{"formula": "freestanding (111)-oriented Hf0.5Zr0.5O2 thin film 2 cation layers thick, cut from the ferroelectric orthorhombic Pca2_1 phase", "case": "spontaneous polarization along c, Hf and Zr on alternating atomic planes, 2:1 F-for-O exchange, 4 O replaced per 45 Å² of each surface", "xc": "PBEsol on r2SCAN+rVV10 geometries", "remark": "not checked against measurements; includes the effect of the field from its faces' net charge; it may have no barrier to the lower form; only metastable", "slab excess energy over the bulk crystal and isolated HF and H2O at 0 K, divided by the combined area of both faces [J m-2]": -0.677, "energy measured from bulk monoclinic (P21/c) and reservoirs of free HF and H2O at 0 K [meV per cation]": -424.5, "ΔE per O → 2 F exchange vs. the bare slab (HF in, H2O out, negative if favorable) [eV]": -1.356}